Simulation summary

Within MACE-MPA-0 (machine-learned potential), Ca6Pd2Ge (P-62m) is found to have an isotropic shear modulus μ (Hill approximation) of 15.84 GPa, a Young's modulus E in the Hill approximation of 41.25 GPa, a C11 of 51.76 GPa, a C12 of 30.00 GPa, a C13 of 26.58 GPa and a C33 of 45.03 GPa. Al4NPAs2 (I-42m) was studied in HSE06, where its isotropic shear modulus μ (Hill approximation) equals 57.18 GPa, its Young's modulus E in the Hill approximation equals 144.8 GPa, its C11 equals 157.2 GPa, its C12 equals 77.71 GPa, its C13 equals 77.79 GPa and its C33 equals 147.2 GPa. Within PET-OMat-S (machine-learned potential), Fe4Al3Si (P4/mmm) is found to have an isotropic shear modulus μ (Hill approximation) of 98.49 GPa, a Young's modulus E in the Hill approximation of 249.7 GPa, a C11 of 264.2 GPa, a C12 of 143.8 GPa, a C13 of 133.4 GPa and a C33 of 261.9 GPa. Within PET-OMat-S+D3(BJ) (machine-learned potential), Br2ClI3Pt2 (P1) is found to have an isotropic shear modulus μ (Hill approximation) of 10.36 GPa, a Young's modulus E in the Hill approximation of 26.61 GPa, a Γ-point frequency of the computational cell's topmost phonon branch of 287.2 cm^-1, a mixing enthalpy with respect to C2/c PtI2Br and C2/c PtBrCl2 of 2.790 meV/atom, a Poisson's ratio νH in the Hill approximation of 0.284 and a polycrystalline P-wave velocity of 2.249 km/s. Within SevenNet-l3i5 (machine-learned potential), RuCo2Cu2Al5 (Amm2) is found to have an isotropic shear modulus μ (Hill approximation) of 47.42 GPa, a Young's modulus E in the Hill approximation of 129.8 GPa, a Γ-point frequency of the computational cell's topmost phonon branch of 354.4 cm^-1, a Poisson's ratio νH in the Hill approximation of 0.369, a polycrystalline P-wave velocity of 6.025 km/s and a transverse elastic wave velocity in the polycrystal of 2.744 km/s. Within GFN1-xTB (tight binding), Al4GaInP6 (P1) is found to have an isotropic shear modulus μ (Hill approximation) of 34.89 GPa, a Young's modulus E in the Hill approximation of 89.80 GPa, a Γ-point frequency of the computational cell's topmost phonon branch of 399.0 cm^-1, a mixing enthalpy with respect to Cc InAl2P3 and Cc GaAl2P3 of -15.69 meV/atom, a Poisson's ratio νH in the Hill approximation of 0.287 and a HV (empirical estimate) of 5.268 GPa. OSc3Zr (Cm) was studied in MACE-MPA-0 (machine-learned potential), where its isotropic shear modulus μ (Hill approximation) equals 45.85 GPa, its Young's modulus E in the Hill approximation equals 117.4 GPa, its Poisson's ratio νH in the Hill approximation equals 0.280, its polycrystalline P-wave velocity equals 5.996 km/s, its transverse elastic wave velocity in the polycrystal equals 3.312 km/s and its elastic-constant Debye temperature TD equals 410.1 K. Mo11Ti (Cmmm) was studied in EAM (force field), where its isotropic shear modulus μ (Hill approximation) equals 116.2 GPa, its Young's modulus E in the Hill approximation equals 300.8 GPa, its Poisson's ratio νH in the Hill approximation equals 0.295, its polycrystalline P-wave velocity equals 6.417 km/s, its transverse elastic wave velocity in the polycrystal equals 3.462 km/s and its elastic-constant Debye temperature TD equals 458.9 K.